DFT results

(001)-oriented GeO2 surface (I41/amd), film thickness 6.8 Å | PBE+D3 | work function 6.8 eV [expt.: GeO2 (rutile, P42/mnm): work function 5.5 eV]
Sn3H, 2D form, F-terminated in place of the outermost H | MS2 | work function 7.0 eV
(010)-oriented NiSi surface (Pmmn), film thickness 6.5 Å | DFT-LDA | work function 5.0 eV [expt.: NiSi (Pnma): work function 4.84 eV]
Ca2CuO3 (Immm), (010) surface, 5.7 Å film | r2SCAN meta-GGA | work function 3.7 eV
(110)-oriented FeCoPtNi surface (Pmm2), film thickness 4.2 Å | DFT (PBEsol) | work function 5.2 eV
(111)-oriented L12 LiAl3 surface, film thickness 9.3 Å | DFT (PBEsol) | work function 4.1 eV
PtNi3 (C2/m), (100) surface, 8.5 Å film | r2SCAN meta-GGA | work function 4.9 eV
(001)-oriented Ta2TiC3 surface (Immm), film thickness 18.7 Å | DFT (PBEsol) | work function 4.1 eV